Calculated properties

| formula | symmetry | system | method | remark | top zone-centre optical mode [cm⁻¹] |
|---|---|---|---|---|---|
| monoclinic YClBr2 | C2/m | (001) in-plane biaxial strain of +1.5% | rVV10 | without LO-TO splitting | 250 |
| MoPt2-type VNi2 | - | +3% strain along [001], no Poisson relaxation | DFT (PBEsol) | without LO-TO splitting | 266 |
| rhombohedral CaZn2SeO6 | R3 | - | MACE-MPA-0+D3(BJ) (machine-learned potential) | without LO-TO splitting | 656 |
| tetragonal Mg3Pt2Au | P4/mmm | - | AM05 | without LO-TO splitting | 319 |